Simulation summary

SCAN gives CoCuIn2 [P-6m2] (external pressure of 12 GPa) a density of states within about 0.2 eV of the Fermi energy of 0.400 states/eV per atom, an avg. Fermi velocity vF of 4.715 10⁵ m/s, a spin polarisation near the Fermi level of -16.49 % and a maximum site-projected spin moment of 1.278 μ_B.

r2SCAN+D3(BJ) predicts that Mo4S7Se [Cm] (ε_biax = +1.6% in the (100) plane) has a longest Se–neighbour distance in the first coordination sphere of 2.531 angstrom and a lattice strain Δd/d0 of the (100) planes of -0.607 %.

PW91 predicts that LiNiO6Br [P312] (remark: doubtful) has an orientationally averaged effective hole mass (harmonic average) of 5.918 m₀.

GW (G₀W₀@PBE) gives BaFCl [P4/nmm] (-1.5% biaxial strain in the (100) plane) a calculated energy band gap of 7.9 eV.

hybrid DFT (HSE06) gives CdZnSnO4 [Pmma] a calculated energy band gap of 2.0 eV.

DFT (PBEsol) predicts that HfZrTi2Si4 [Pm] (uniaxially strained by -1.5% along [010]) has a lattice parameter a of 5.130 angstrom, a unit-cell parameter b of 3.641 angstrom, a lattice constant c of 6.751 angstrom, a theoretical density of 6.292 g/cm^3, a ⟨dNN⟩ of 2.511 angstrom and a shortest Si–X distance (X in the first shell) of 2.401 angstrom.

DFT (PBEsol) gives Mg2Pb [Fm-3m] (at 4 GPa) a density of states within about 0.2 eV of the Fermi energy of 0.074 states/eV per atom.

DFT (r2SCAN) predicts that SbNiO3 [P4mm] has a calculated energy band gap of 0.0 eV.

rev-vdW-DF2 predicts that GeReS2Se2 [P3m1] has a theoretical density of 6.561 g/cm^3, a ⟨dNN⟩ of 2.464 angstrom, a lattice parameter a of 3.476 angstrom, a lattice constant c of 11.63 angstrom and a Ge-site bond length averaged over the 6 nearest neighbours of 2.489 angstrom.

DFT-LDA gives L12 Pt3Mn a net magnetic moment μ of 1.0 μB/atom. In the lab, it shows a saturation moment per atom of 1.03 μB (Cu3Au type, 77 K).

WC predicts that Hf2MoNb2N5 [I4mm] has a density of states within about 0.2 eV of the Fermi energy of 0.412 states/eV per atom.

rSCAN predicts that TaNbWC3 [P3m1] (remark: doubtful: the k-mesh, or the interpolation on it, may be too coarse) has a density of states within about 0.2 eV of the Fermi energy of 0.393 states/eV per atom.

DFT (PBE) predicts that Sr2TlAsI2 [P-6m2] (ε_biax = +2.25% in the (0001) plane) has a strain energy of 5.404 meV atom⁻¹ and an average in-plane normal stress (+ tensile, − compressive) of 1.005 GPa.

GLLB-SC gives zinc-blende CdTe [F-43m] (at 4 GPa) an orientationally averaged effective hole mass (harmonic average) of 0.210 m₀. Experiment gives CdTe (zincblende, F-43m) at ambient pressure a hole mass of 0.66 m_e.

DFT-LDA predicts that AsTe [Fm-3m] (ε_biax = -1% in the (001) plane) has a density of states within about 0.2 eV of the Fermi energy of 0.498 states/eV per atom, an avg. Fermi velocity vF of 15.33 10⁵ m/s, a strain energy of 2.829 meV atom⁻¹ and an average in-plane normal stress (+ tensile, − compressive) of -1.812 GPa.

DFT (PBEsol) predicts that Ti4GeSi7 [C2] (+3% strain along [001], no Poisson relaxation) has a ⟨dNN⟩ of 2.575 angstrom, a shortest Si–X distance (X in the first shell) of 2.540 angstrom and a longest Si–neighbour distance in the first coordination sphere of 3.262 angstrom.